Simulation summary

Formula; Symmetry; Theory; D(E) averaged from about 0.4 eV below to about 0.4 eV above E_F [states/eV per atom]
Ge2SbTi5; I4/mcm; LDA; 1.053